Simulation summary

Task: estimate the PBEsol on r2SCAN geometries result for an Zr atom occupying an Cu site in amorphous Cu50Ta50 (averaged over sites) (remark: not checked against measurements; a learned potential made the glass; only 1 site gave a value; sites were chosen for an easy hop of the host's atom).
Answer: energy gained on bringing a Cu vacancy from far away to a neighbouring site -0.01 eV and migration barrier into a neighboring Cu vacancy 0.55 eV

Q: What does r2SCAN give for an Pt atom occupying an Cu site in amorphous Cu50Zr50 (averaged over sites) (remark: not checked against measurements; a learned potential made the glass; sites were chosen for an easy hop of the host's atom)?
A: The energy gained on bringing a Cu vacancy from far away to a neighbouring site is 0.18 eV.